DFT results

- Cu (copper) (space group Fm-3m), pair of substitutional Zn and F atoms on the Cu sublattice, 2.35 Å pair in a 108-site cell, parent sites 2.53 Å apart, 3 host atoms common to both first shells: RPBE on rescaled r2SCAN geometries (remark: the same calculation in r2SCAN missed its lab check on indium's pairs in Cu and Ag) binding energy E$_b$ (positive values indicate an attractive interaction) 0.104 eV
- Al (aluminium) (space group Fm-3m), pair of substitutional copper atoms on the Al sublattice, periodic simulation cell of 108 sites: RPBE on rescaled r2SCAN geometries (remark: the same calculation in r2SCAN missed its lab check on indium's pairs in Cu and Ag; may not be converged with the k-mesh) binding energy (most stable structure identified, positive for attraction and negative for repulsion) 0.044 eV
- Mo (molybdenum) (space group Im-3m), pair of substitutional Al and Cl atoms on the Mo sublattice, 2.85 Å pair in a 108-site cell, parent sites 3.15 Å apart, 4 host atoms common to both first shells: RPBE on rescaled r2SCAN geometries (remark: the same calculation in r2SCAN missed its lab check on indium's pairs in Cu and Ag; may not be converged with the k-mesh) binding energy E$_b$ (positive values indicate an attractive interaction) -0.029 eV
- one Br atom on free-standing pristine monolayer 1H-WSe2: rev-vdW-DF2 on r2SCAN+rVV10 geometries (remark: barely checked against measurements) E$_{ads}$ at the preferred site (vs. isolated atom, > 0 if bound) 0.97 eV, ΔE relative to ½ Br$_2$, deepest site 0.26 eV
- one lead atom on an unsupported InSe monolayer with one selenium vacancy on the upper side: r2SCAN+rVV10 (remark: this method missed its lab check) E$_{bind}$ at the most favourable binding site, free-atom reference, positive when bound 2.50 eV, energy at the top of the pass-through barrier, relative to the atom far from the sheet -0.74 eV, most favourable site energy per Pb atom relative to bulk Pb 0.60 eV, transition-state energy of through-layer migration, bulk lead as reference 2.36 eV, ΔE at the most stable site, relative to an adatom on the defect-free sheet -1.35 eV, transition-state energy for passing through the sheet, relative to an adatom on the pristine sheet 0.41 eV
- Ir (iridium) (space group Fm-3m), interstitial H paired with interstitial N, 108-site cell, pair separation 4.12 Å, no common host neighbours, H with 6 and N with 4 Ir neighbours: r2SCAN (remark: not checked against measurements) binding energy E$_b$ (positive values indicate an attractive interaction) 0.016 eV
- one S guest atom on suspended monolayer graphene with a six-vacancy pore (one ring): rev-vdW-DF2 on r2SCAN+rVV10 geometries (remark: barely checked against measurements) E$_{ads}$ at the preferred site (vs. isolated atom, > 0 if bound) 7.71 eV, energy of the deepest site relative to adsorption on the pristine sheet -6.87 eV
- one O atom on free-standing graphene with a four-atom hole (one C and its three neighbours) whose 6 rim atoms each carry one H: rev-vdW-DF2 on r2SCAN+rVV10 geometries (remark: barely checked against measurements) E$_{ads}$ at the preferred site (vs. isolated atom, > 0 if bound) 5.11 eV, ΔE relative to ½ O$_2$, deepest site -2.04 eV, energy of the deepest site relative to adsorption on the pristine sheet -2.93 eV
- Ru (elemental ruthenium) (space group P6$_3$/mmc), interstitial B paired with interstitial C, 96-site cell, pair separation 1.78 Å, 3 common host neighbours, B with 6 and C with 6 Ru neighbours: r2SCAN (remark: not checked against measurements; may not be converged with the cell's size) binding energy E$_b$ (positive values indicate an attractive interaction) -0.232 eV
- one Ti atom on a free-standing trigonal-prismatic (1H) MoTe$_2$ monolayer missing one Te atom from its upper face: r2SCAN+rVV10 (remark: this method missed its lab check) E$_{bind}$ at the most favourable binding site, free-atom reference, positive when bound 5.42 eV, energy at the top of the pass-through barrier, relative to the atom far from the sheet -2.14 eV, most favourable site energy per Ti atom relative to bulk Ti -0.55 eV, transition-state energy of through-layer migration, bulk titanium as reference 2.74 eV, ΔE at the most stable site, relative to an adatom on the defect-free sheet -3.60 eV, transition-state energy for passing through the sheet, relative to an adatom on the pristine sheet -0.31 eV
- individual S atom on a defect-free, free-standing trigonal prismatic (1H) MoS$_2$ monolayer: rev-vdW-DF2 on r2SCAN+rVV10 geometries (remark: barely checked against measurements) E$_{ads}$ at the preferred site (vs. isolated atom, > 0 if bound) 2.13 eV
- one Cd atom on free-standing monolayer h-BN with a four-atom hole (one N and its three neighbours) whose 6 rim atoms are replaced by O: RPBE on r2SCAN+rVV10 geometries (remark: the same calculation in r2SCAN+rVV10 missed its lab check) E$_{bind}$ at the most favourable binding site, free-atom reference, positive when bound -0.19 eV, energy at the top of the pass-through barrier, relative to the atom far from the sheet 2.58 eV, ΔE at the most stable site, relative to an adatom on the defect-free sheet 0.07 eV, transition-state energy for passing through the sheet, relative to an adatom on the pristine sheet 2.46 eV
- Rh (elemental rhodium) (space group Fm-3m), Al_Rh-H_i pair, separated by 2.12 Å, 4 host atoms adjacent to both, 5 Rh around H, 108-site supercell: PBEsol on rescaled r2SCAN geometries (remark: not checked against measurements) binding energy E$_b$ (positive values indicate an attractive interaction) -0.115 eV
- one Ga atom on suspended monolayer 1H-MoS$_2$ where the two S atoms of one column are both exchanged for O: rev-vdW-DF2 on r2SCAN+rVV10 geometries (remark: the same calculation in r2SCAN+rVV10 missed its lab check) E$_{bind}$ at the most favourable binding site, free-atom reference, positive when bound 1.72 eV, energy at the top of the pass-through barrier, relative to the atom far from the sheet 3.31 eV, ΔE at the most stable site, relative to an adatom on the defect-free sheet -0.41 eV, transition-state energy for passing through the sheet, relative to an adatom on the pristine sheet 4.62 eV
- one Na atom on free-standing pristine graphene, at 4% biaxial tension: HSE06+rVV10 on r2SCAN+rVV10 geometries (remark: the same calculation in r2SCAN+rVV10 missed its lab check) E$_{bind}$ at the most favourable binding site, free-atom reference, positive when bound 1.19 eV, energy at the top of the pass-through barrier, relative to the atom far from the sheet 11.44 eV
- NiSi (nickel monosilicide) (space group Pnma), C-H complex (off-center substitutional C at the Ni site, interstitial H), MnP-type structure, 96-site supercell: RPBE on rescaled r2SCAN geometries (remark: not checked against measurements; may include binding to the vacancy beside C; the interaction reaches far, so further shells and periodic images may matter) binding energy (most stable structure identified, positive for attraction and negative for repulsion) 0.988 eV